DFT results

[learned potential, on a structure that it relaxed and DFT didn't] Co₂GeO₄ (Fd3̄m, no. 227), (100) surface plane, slab: large: COOH adsorption energy from a machine learning potential (structure relaxed with that potential, not DFT) = -1.08 eV, HCOO adsorption energy from a machine learning potential (structure relaxed with that potential, not DFT) = -1.53 eV, ΔE_ads(COOH) − ΔE_ads(HCOO) predicted by a machine-learning force field (MLFF) on a structure relaxed by the MLFF rather than DFT = 0.45 eV
[learned potential, on a structure that it relaxed and DFT didn't] Ni₂FeO₄ (Fd3̄m, no. 227), (100) surface plane: COOH adsorption energy from a machine learning potential (structure relaxed with that potential, not DFT) = -2.07 eV, HCOO adsorption energy from a machine learning potential (structure relaxed with that potential, not DFT) = -0.87 eV, ΔE_ads(COOH) − ΔE_ads(HCOO) predicted by a machine-learning force field (MLFF) on a structure relaxed by the MLFF rather than DFT = -1.2 eV